DFT results

r2SCAN predicts that a Zn atom (neighbours O at 1.92, 1.95, 2.15 and 2.37 Å; nearest metal In at 2.81 Å; 1.94 Å from the defect) at an O vacancy with one H 2.8 Å away (charge 0; as H on metal; the missing O was bonded to 2 In, 1 Ga and 1 Zn; the metals nearest to the vacant site are In at 1.2 Å, Zn at 1.9 Å, Ga at 2.5 Å, In at 3.2 Å and Zn at 3.4 Å) in amorphous In-Ga-Zn oxide (In:Ga:Zn = 1:3:6) (remark: a learned potential made the glass; it may ionize in a larger cell; this form is never the stable one in HSE06) has a s-projected atomic spin population (PAW sphere) of 0.028 electrons, a p component of the local spin magnetization in the PAW sphere of 0.023 electrons and a nd↑ − nd↓ in the atom's PAW sphere of 0.013 electrons.
LAK on r²SCAN geometries predicts that a Zn atom (neighbours O at 1.90, 1.93 and 1.99 Å; H at 1.71 Å; nearest metal Zn at 2.90 Å; 1.71 Å from the defect) at an O vacancy holding one H (charge 0; as H on metal; the missing O was bonded to 1 Ga and 2 Zn; nearest metals Zn at 1.7 Å, Ga at 1.9 Å, Zn at 2.3 Å, Zn at 3.2 Å and Zn at 3.4 Å) in amorphous Ga-Zn-O with Ga:Zn = 1:2 (remark: a learned potential made the glass; it may ionize in a larger cell; this form is never the stable one in HSE06) has a s-projected atomic spin population (PAW sphere) of 0.010 electrons, a p component of the local spin magnetization in the PAW sphere of 0.015 electrons and a nd↑ − nd↓ in the atom's PAW sphere of 0.008 electrons.
r2SCAN gives a Ga atom (neighbours O at 1.89, 1.96 and 2.20 Å; H at 1.79 Å; nearest metal Ga at 2.83 Å; 1.79 Å from the defect) with the most spin in its sphere at an O vacancy holding one H (charge 0; as H on metal; the missing O was bonded to 1 In, 1 Ga and 1 Zn; nearest metals In at 2.0 Å, Zn at 2.2 Å, Ga at 2.4 Å, Zn at 3.1 Å and Zn at 3.2 Å) in non-crystalline In–Ga–Zn oxide with [In]:[Ga]:[Zn] = 1:1:2 (remark: a learned potential made the glass; it may ionize in a larger cell; this form is never the stable one in HSE06) a s-projected atomic spin population (PAW sphere) of 0.172 electrons, a p component of the local spin magnetization in the PAW sphere of 0.083 electrons and a nd↑ − nd↓ in the atom's PAW sphere of -0.002 electrons.
LAK on r²SCAN geometries gives an O atom (neighbours In at 2.06 Å (which has 6 O), In at 2.07 Å (6 O), In at 2.14 Å (4 O); 3.14 Å from the defect) at an O vacancy with one H 3.4 Å away (charge 0; as H on metal; the missing O was bonded to 2 In and 1 Ga; the metals nearest to the vacant site are In at 2.0 Å, In at 2.1 Å, In at 3.4 Å, In at 3.5 Å and In at 3.7 Å) in amorphous In-Ga-O with In:Ga = 3:1 (remark: a learned potential made the glass; this form is never the stable one in HSE06) a s-projected atomic spin population (PAW sphere) of 0.007 electrons and a p component of the local spin magnetization in the PAW sphere of 0.081 electrons.
r2SCAN gives an In atom (neighbours O at 2.07, 2.15, 2.17, 2.17 and 2.24 Å; nearest metal Zn at 2.85 Å; 4.38 Å from the defect) at an O vacancy with one H 2.0 Å away (charge 0; as H on metal; the missing O was bonded to 2 In and 2 Zn; the metals nearest to the vacant site are Zn at 1.9 Å, In at 2.0 Å, In at 2.2 Å, Zn at 3.0 Å and Zn at 3.3 Å) in amorphous In-Zn-O with In:Zn = 1:2 (remark: a learned potential made the glass; it may ionize in a larger cell; this form is never the stable one in HSE06) a s-projected atomic spin population (PAW sphere) of 0.001 electrons, a p component of the local spin magnetization in the PAW sphere of 0.000 electrons and a nd↑ − nd↓ in the atom's PAW sphere of 0.000 electrons.
r2SCAN predicts that a Ga atom (neighbours O at 1.87, 1.92, 1.96 and 2.01 Å; nearest metal Zn at 2.76 Å; 2.02 Å from the defect) with the most spin in its sphere at an O vacancy with one H 2.6 Å away (charge 0; as H on metal; the missing O was bonded to 1 Ga and 3 Zn; the metals nearest to the vacant site are Ga at 2.0 Å, Zn at 2.3 Å, Zn at 2.6 Å, Zn at 2.8 Å and Zn at 3.3 Å) in low-density amorphous InGaZnO4 (5.53 g/cm³) (remark: a learned potential made the glass; the structure isn't a minimum in HSE06; it may ionize in a larger cell; this form is never the stable one in HSE06) has a s-projected atomic spin population (PAW sphere) of 0.071 electrons, a p component of the local spin magnetization in the PAW sphere of 0.056 electrons and a nd↑ − nd↓ in the atom's PAW sphere of 0.008 electrons.
r2SCAN gives an In atom (neighbours O at 2.08, 2.09, 2.14 and 2.15 Å; nearest metal Ga at 3.04 Å; 1.94 Å from the defect) at an O vacancy with one H 3.3 Å away (charge 0; as H on metal; the missing O was bonded to 1 Ga and 3 Zn; the metals nearest to the vacant site are Ga at 1.7 Å, In at 1.9 Å, Zn at 2.2 Å, Ga at 3.3 Å and In at 3.8 Å) in non-crystalline In–Ga–Zn oxide with [In]:[Ga]:[Zn] = 3:2:1 (remark: a learned potential made the glass; this form is never the stable one in HSE06) a s-projected atomic spin population (PAW sphere) of 0.051 electrons, a p component of the local spin magnetization in the PAW sphere of 0.051 electrons and a nd↑ − nd↓ in the atom's PAW sphere of 0.013 electrons.
HSE06 on r²SCAN geometries predicts that a Ga atom (neighbours O at 1.79, 1.81, 1.85 and 1.86 Å; nearest metal Ga at 3.16 Å; 2.74 Å from the defect) at an O vacancy holding one H (charge 0; as H on metal; the missing O was bonded to 3 Ga; nearest metals Ga at 1.6 Å, Ga at 2.2 Å, Ga at 2.6 Å, Ga at 2.8 Å and Ga at 3.1 Å) in amorphous In-Ga oxide (In:Ga = 1:2) (remark: a learned potential made the glass; this form is never the stable one in HSE06) has a s-projected atomic spin population (PAW sphere) of -0.001 electrons, a p component of the local spin magnetization in the PAW sphere of -0.003 electrons and a nd↑ − nd↓ in the atom's PAW sphere of 0.000 electrons.
r2SCAN gives a Ga atom (neighbours O at 1.83, 1.84 and 1.89 Å; H at 1.63 Å; nearest metal In at 2.94 Å; 1.63 Å from the defect) at an O vacancy holding one H (charge 0; as H on metal; the missing O was bonded to 2 In and 1 Ga; nearest metals Ga at 2.0 Å, In at 2.1 Å, In at 2.2 Å, In at 3.2 Å and Zn at 3.3 Å) in non-crystalline In–Ga–Zn oxide with [In]:[Ga]:[Zn] = 1:2:1 (remark: a learned potential made the glass; it may ionize in a larger cell; this form is never the stable one in HSE06) a s-projected atomic spin population (PAW sphere) of 0.021 electrons, a p component of the local spin magnetization in the PAW sphere of 0.030 electrons and a nd↑ − nd↓ in the atom's PAW sphere of 0.004 electrons.
HSE06 on r²SCAN geometries predicts that an In atom (neighbours O at 2.10, 2.19, 2.20 and 2.51 Å; nearest metal Zn at 2.97 Å; 2.39 Å from the defect) with the most spin in its sphere at an O vacancy holding one H (charge 0; as H on metal; the missing O was bonded to 1 In and 2 Ga; nearest metals Ga at 1.8 Å, Ga at 2.0 Å, In at 2.4 Å, Zn at 3.3 Å and In at 3.6 Å) in non-crystalline In–Ga–Zn oxide with [In]:[Ga]:[Zn] = 1:3:2 (remark: a learned potential made the glass; this form is never the stable one in HSE06) has a s-projected atomic spin population (PAW sphere) of 0.233 electrons, a p component of the local spin magnetization in the PAW sphere of 0.073 electrons and a nd↑ − nd↓ in the atom's PAW sphere of 0.009 electrons.
r2SCAN gives a Ga atom (neighbours O at 1.83, 1.86, 1.87 and 1.88 Å; nearest metal Zn at 3.02 Å; 4.62 Å from the defect) at an O vacancy (charge +1; the missing O was bonded to 2 Ga and 1 Zn; nearest metals Ga at 1.9 Å, Zn at 2.5 Å, Zn at 2.9 Å, Ga at 3.2 Å and Ga at 3.5 Å) in amorphous Ga-Zn oxide (Ga:Zn = 2:1) (remark: a learned potential made the glass; this form is never the stable one in HSE06) a s-projected atomic spin population (PAW sphere) of 0.013 electrons, a p component of the local spin magnetization in the PAW sphere of 0.011 electrons and a nd↑ − nd↓ in the atom's PAW sphere of 0.001 electrons.
HSE06 on r²SCAN geometries gives a Ga atom (neighbours O at 1.83, 1.86, 1.87 and 1.90 Å; nearest metal In at 3.12 Å; 5.82 Å from the defect) at an O vacancy holding one H (charge 0; as H on metal; the missing O was bonded to 1 In and 2 Ga; nearest metals Ga at 1.8 Å, In at 2.1 Å, Ga at 2.8 Å, In at 3.5 Å and Ga at 3.7 Å) in amorphous In-Ga-O with In:Ga = 1:1 (remark: a learned potential made the glass; it may ionize in a larger cell; this form is never the stable one in HSE06) a s-projected atomic spin population (PAW sphere) of 0.005 electrons, a p component of the local spin magnetization in the PAW sphere of 0.003 electrons and a nd↑ − nd↓ in the atom's PAW sphere of 0.000 electrons.